Q: What does r²SCAN+U give for Ba3MnSb2O9 (C2/c)?
A: The energy gain of noncollinear order over the lowest collinear state is 1.5 meV per magnetic atom, the energy gain of noncollinear order at fixed geometry is 1.4 meV per magnetic atom, the energy gain of noncoplanar order over the lowest coplanar or collinear state is 0.0 meV per magnetic atom, the E(trial's own order) − E(lowest order found, collinear or not) is 1.5 meV per magnetic atom, the angle between moments on the nearest non-collinearly aligned neighbours is 120 degrees and the net magnetization per magnetic atom after relaxation of the spin directions is 0.00 μ_B.